Computed values

Formula; Symmetry; System; Method; Remark; Result
rhombohedral Sn2Au7Rb4; R-3m; r2SCAN-optimized geometry; DFT-HSE06; -; "a-axis ρ₀λ figure of merit in the constant-mean-free-path approximation 61.8 ×10⁻¹⁶ Ω m²; ρ₀λ product along c (constant mean free path approximation) 33.3 ×10⁻¹⁶ Ω m²; resistivity scaling figure of merit ρλ (constant-λ approximation, from orientation-averaged σ) 48.1 ×10⁻¹⁶ Ω m²"
amorphous InGaZnO_x (In/Ga/Zn molar ratio 10/1/1); -; "Ga atom (bonded to 4 O; 3.70 Å from the defect) at interstitial H (charge -1; as H on metal; nearest metals In at 1.8 Å, In at 2.1 Å, In at 2.9 Å, In at 2.9 Å and In at 3.2 Å)"; HSE06 on r2SCAN geometries; "such values missed their lab check; a learned potential made the glass; usually not the lowest form at this charge"; C_Q(⁷¹Ga) -10.3 MHz